formula	theory	remark	theoretical electronic band gap of the slab model [eV]
amorphous SiO2/largely crystalline HfO2 with a layer of Nb-Sc oxide containing 50% Nb and 50% Sc	r2SCAN with HSE06's opening	a learned potential made the glass	4.394
amorphous SiO2/largely crystalline HfO2 with a layer of La-Li oxide containing 50% La and 50% Li	r2SCAN with HSE06's opening	a learned potential made the glass	4.952
amorphous SiO2/largely crystalline HfO2 with a layer of Ta-Mg oxide containing 75% Ta and 25% Mg	r2SCAN with HSE06's opening	a learned potential made the glass	4.735
amorphous SiO2/largely crystalline HfO2 with a layer of Lu-W oxide containing 75% Lu and 25% W	r2SCAN with HSE06's opening	a learned potential made the glass	4.200
amorphous SiO2/largely crystalline HfO2 stack with an Ca–Mg oxide layer (50% Ca, 50% Mg) at a total cation areal density of 10.9×10¹⁴ cm⁻²	r2SCAN with HSE06's opening	a learned potential made the glass; this method failed its lab check	4.802
SiO2(amorphous)/HfO2(largely crystalline) with a layer of BeO_x containing 3.6×10¹⁴ cations/cm²	r2SCAN with HSE06's opening	a learned potential made the glass; this method failed its lab check	5.084
amorphous SiO2/largely crystalline HfO2 with an oxide layer of 75% Dy and 25% Lu	r2SCAN with HSE06's opening	a learned potential made the glass; 4f levels left out	5.046
amorphous SiO2/largely crystalline HfO2 with a layer of C-Ca oxide containing 50% C and 50% Ca	r2SCAN with HSE06's opening	a learned potential made the glass	4.893
amorphous SiO2/largely crystalline HfO2 with a layer of Ge-Sr oxide containing 50% Ge and 50% Sr	r2SCAN with HSE06's opening	a learned potential made the glass	4.756